Relaxed structures from a DFT study of W on Hf's site next to interstitial H in HfO2 (P21/c)

They can include metastable forms and reference structures, such as a clean host or a free molecule. Learned potentials proposed many of the starting structures, and made any amorphous part.

A periodic cell (HHf47O96W, charge -2, net moment 1 μB), relaxed in HSE06:
145
Lattice="-4.2489 10.3633 -5.2169 4.2489 10.3633 5.2169 11.0918 -5.1816 -5.2374" pbc="T T T"
Hf 7.714 5.382 -8.879
O 6.103 6.507 -7.89
O 6.636 3.823 -7.731
O 6.643 9.045 -7.734
O 8.489 0.835 -7.037
O 3.34 6.034 -7.013
O 8.475 11.21 -7.036
O 8.386 5.878 -6.867
Hf 5.083 10.145 -6.761
Hf 5.084 4.969 -6.742
Hf 7.325 7.535 -6.352
Hf 7.323 2.343 -6.327
Hf 2.176 7.559 -6.296
O 9.068 3.376 -6.061
O 9.051 8.603 -6.091
O 9.023 -1.721 -6.007
O 3.918 3.448 -6.05
O 3.902 8.638 -6.034
O -1.216 8.667 -6.017
O 5.745 1.242 -5.352
O 5.743 11.62 -5.357
O 10.856 11.608 -5.351
O 10.756 -3.955 -5.265
O 10.869 1.206 -5.349
O 0.609 6.433 -5.33
O 5.728 6.432 -5.319
O 10.843 6.433 -5.346
H -2.252 10.906 -5.25
O 0.644 11.617 -5.336
O 6.223 3.916 -5.119
O 1.096 9.108 -5.099
O 6.219 9.098 -5.134
O 8.042 1.717 -4.421
O 2.918 6.913 -4.412
O 8.023 6.942 -4.409
O 2.948 12.081 -4.426
O 8.044 12.083 -4.442
Hf 4.646 2.803 -4.151
Hf 9.772 2.784 -4.152
Hf 9.765 7.979 -4.151
Hf -0.607 13.101 -4.197
Hf 4.655 13.175 -4.157
Hf 9.762 13.172 -4.161
Hf 9.804 -2.388 -4.138
Hf -0.458 7.995 -4.124
Hf 4.645 7.976 -4.148
Hf 6.872 0.207 -3.696
Hf 12.016 0.196 -3.729
Hf 1.739 5.352 -3.687
Hf 6.87 5.4 -3.714
Hf 11.998 5.398 -3.707
Hf 1.748 10.59 -3.7
Hf 6.872 10.571 -3.73
Hf 11.997 10.571 -3.701
O -2.566 12.467 -3.749
Hf 6.873 15.768 -3.704
O 8.602 4.319 -3.454
O 8.601 9.5 -3.451
O 8.584 -0.876 -3.42
O 3.499 4.325 -3.444
O -1.621 9.525 -3.4
O 3.477 9.499 -3.428
O 3.477 14.676 -3.424
O 8.585 14.676 -3.428
O 5.311 11.696 -2.759
O 5.32 1.345 -2.74
O 10.429 1.331 -2.747
O 0.187 6.523 -2.721
O 5.304 6.518 -2.721
O 10.416 6.514 -2.739
O 0.171 11.684 -2.727
O 10.421 11.687 -2.742
O 5.301 16.891 -2.73
O 0.653 3.862 -2.583
O 5.758 -1.318 -2.489
O 10.893 3.842 -2.516
O 5.797 3.853 -2.51
O 0.681 9.024 -2.494
O 5.787 9.027 -2.515
O 10.887 9.018 -2.496
O 5.783 14.213 -2.531
O 0.71 14.235 -2.444
O 2.572 1.034 -1.965
O 7.621 11.227 -1.853
O 7.616 0.875 -1.813
O 2.496 6.038 -1.801
O 7.617 6.049 -1.822
O 12.718 6.048 -1.815
O 2.501 11.242 -1.819
O 2.509 16.425 -1.805
Hf 4.175 -0.181 -1.542
Hf -0.835 4.886 -1.541
Hf 4.215 4.944 -1.519
Hf 9.339 4.969 -1.546
Hf -0.899 10.137 -1.499
Hf 4.216 10.144 -1.545
Hf 9.33 10.143 -1.542
Hf -0.872 15.328 -1.534
Hf 4.212 15.324 -1.533
Hf 6.429 2.389 -1.086
Hf 11.57 2.375 -1.116
Hf 1.323 7.543 -1.092
Hf 6.427 7.547 -1.091
Hf 11.563 7.557 -1.082
Hf 1.323 12.748 -1.088
Hf 6.447 12.739 -1.129
Hf 1.321 17.929 -1.084
O 3.08 3.439 -0.852
O 8.166 3.462 -0.827
O 13.275 3.462 -0.833
O 3.041 8.644 -0.818
O 8.145 8.644 -0.817
O 3.047 13.826 -0.801
W 1.545 2.114 -0.592
O 4.885 11.632 -0.167
O 4.86 6.437 -0.112
O 9.982 6.436 -0.127
O 0.307 3.873 0.097
O 5.378 3.923 0.113
O 10.473 3.93 0.089
O 0.238 9.102 0.116
O 5.341 9.112 0.093
O 10.45 9.1 0.114
O 0.23 14.28 0.134
O 5.374 14.281 0.066
O 0.227 19.439 0.116
O 7.206 12.064 0.717
O 2.051 6.938 0.808
O 7.172 6.891 0.79
O 12.284 6.918 0.812
O 2.058 12.079 0.795
O 2.072 17.27 0.813
Hf 3.784 7.998 1.087
Hf 8.875 7.995 1.085
Hf 3.813 13.153 1.102
Hf 5.977 5.37 1.523
Hf 5.978 10.628 1.498
O 2.732 4.458 1.733
O 2.591 9.467 1.815
O 7.699 9.491 1.804
O 2.574 14.626 1.814
O 4.346 11.59 2.381
O 4.45 6.542 2.505
O 4.941 9.035 2.721
Hf 3.397 10.185 3.691
